formula; system; functional; result
one H-for-Si substitution 4.2 Å deep in TaSi2(10-12) with Si termination; H sits at the side of the vacancy, whose formation is included; rev-vdW-DF2; "h_H above the clean-surface top atomic plane -3.39 angstrom; H offset from the lattice site 1.08 angstrom; d_min(H–Ta) 1.90 angstrom; net Bader charge of H -0.38 e; maximum host-atom displacement 0.12 angstrom"
TS for inward diffusion of H at Mo(100); 1.3 H atoms/nm², between its most stable site up to 2.15 Å deep and that 2.15 to 4.3 Å deep; rev-vdW-DF2; "h_H above the clean-surface top atomic plane -1.77 angstrom; d_min(H–Mo) 1.77 angstrom; net Bader charge of H -0.47 e"
H in place of one Si atom 1.9 Å below the Co/Si-terminated CoSi2(110) surface; -; rev-vdW-DF2; "h_H above the clean-surface top atomic plane -2.20 angstrom; H offset from the lattice site 0.41 angstrom; d_min(H–Co) 1.70 angstrom; net Bader charge of H -0.23 e; maximum host-atom displacement 1.00 angstrom"